* SrRh₂Sn₂ in I4/mmm, (100) surface plane, 8.8 Å thick layer: rev-vdW-DF2 E_vac − EF 3.98 eV
* CeTeCl in P4/nmm, (001) surface plane, 8.1 Å thick layer: DFT (PBEsol) E_vac − EF 4.75 eV
* NbWB in Cmcm, (100) surface plane, 9.7 Å thick layer: HSE06 hybrid DFT theoretical band gap Eg 0.00 eV
* CdIn₂SnO₆ in R3, neutral antisite Cd on the In sublattice (Cd_{In}) (site 2 of 2), 30-atom simulation cell: TPSS total spin moment per cell 1 Bohr magnetons, highest spin magnetic moment among all atomic sites 0.124 Bohr magnetons